According to rev-vdW-DF2, solid Zr(C11H23N2)(C5Me5)(Me)2 (C11H23N2 has SMILES CCN=C([N-]C(C)(C)C)C(C)(C)C) (molecular crystal, space group P21/c, 4 formula units per primitive cell, an ordered model of a disordered crystal) has a mean Zr–N bond distance of 2.281 Å, a mean Zr–C bond distance of 2.488 Å, an intermolecular d$_{min}$(C···H) of 2.70 Å, a nearest H–H distance between neighbouring molecules of 2.14 Å and a nearest C–C distance between neighbouring molecules of 3.57 Å.

According to rev-vdW-DF2, solid Zr(C15H39N4Si3)(NHtBu) (C15H39N4Si3 has SMILES C[Si](C)(C)[N-]CCN(CC[N-][Si](C)(C)C)CC[N-][Si](C)(C)C) (molecular crystal, space group Cc, 2 formula units per primitive cell, an ordered model of a disordered crystal) has a mean Zr–N bond distance of 2.200 Å, a nearest H–H distance between neighbouring molecules of 2.08 Å, an intermolecular d$_{min}$(C···H) of 2.88 Å and a nearest C–C distance between neighbouring molecules of 3.60 Å.

At the rev-vdW-DF2 level, solid Zr(C17H33N2Si2)(Me) (C17H33N2Si2 has SMILES CC(C)(C)[N-][Si](C)(C)c1ccc[c-]1[Si](C)(C)[N-]C(C)(C)C) (molecular crystal, space group P21/c, 4 formula units per primitive cell) shows a mean Zr–N bond distance of 2.114 Å, a mean Zr–C bond distance of 2.478 Å, an intermolecular d$_{min}$(C···H) of 2.59 Å, a nearest H–H distance between neighbouring molecules of 2.17 Å and a nearest C–C distance between neighbouring molecules of 3.59 Å.